Calculated properties

We ran harmonic transition-state theory on RPBE//rev-vdW-DF2 on the elementary step Mo((CH3)3CN)2Cl2* → Mo(CH3C(CH2)(CH3)N)((CH3)3CN)Cl2* + H* on an Si-precovered (11.4 nm⁻²) Mo(110) slab (simulation cell of 1.75 nm² in the surface plane) (remark: the surface itself rearranges; an adsorbed state may be short-lived; may be too fast, as any rise to the separated fragments isn't counted; the reactant is unbound in this method, so this means little) and found that its log₁₀ of the forward rate constant kf (s⁻¹) at 200 °C is -5.1, its log₁₀ of the forward rate constant kf (s⁻¹) at 300 °C is -2.0 and its log₁₀ of the forward rate constant kf (s⁻¹) at 400 °C is 0.1.

When an ordered monolayer of the carboxylic acid C7H5F9O2 (R-COOH → RCOO* + H*, R = 1H,1H,2H,2H-perfluorohexyl, H* on a surface anion) on (001) face of bare monoclinic HfO2 (surface density 2.53 molecules per nm², 2 in each cell) is calculated with BEEF-vdW on rev-vdW-DF2 geometries (remark: this kind of calculation missed its lab check; such changes were mostly too negative; the surface may rebuild to a lower form; includes a rearrangement of the surface), the WF shift vs. uncoated substrate (flat-band vacuum-level step) is -1.23 eV.

We ran ωB97M-V/SMD//B3LYP-D4 with no outer waters on [TiO(C2H6O2)(H2O)3]2+ (solvent: water) (distorted octahedral, singlet, ligand bound by 2 alcohol OH, protonated at coordinated alcohol O ×2; ligand, in any protonation state: ethylene glycol) and found that its E(HOMO) is -11.397 eV, its lowest unoccupied molecular orbital (LUMO) energy (state may be diffuse) is -0.139 eV, its solvation energy from a continuum solvent model is -929.2 kJ/mol and its dipole moment relative to the centre of mass is 8.93 D.

We ran r²SCAN+rVV10//rev-vdW-DF2 on SiBrN(CH3)2* dissociation to SiN(CH3)2* and Br* on Mo/Si-terminated t-MoSi2(110) (remark: not checked against measurements) and found that its reaction energy at infinite separation of the adsorbed species is -0.04 eV.